Calculated properties

Task: estimate the HSE06 ΔSCF on r2SCAN geometries result for an O atom (neighbours Zn at 1.98 Å (which has 4 O), Zn at 1.99 Å (5 O), In at 2.12 Å (6 O), In at 2.26 Å (5 O)) in amorphous InGaZnO_x (In/Ga/Zn molar ratio 3/1/2) (melt-quench model no. 6, without defects) (remark: not checked against measurements; a learned potential made the glass).
Answer: oxygen 1s core-level binding energy minus its mean value in the film without defects 0.00 eV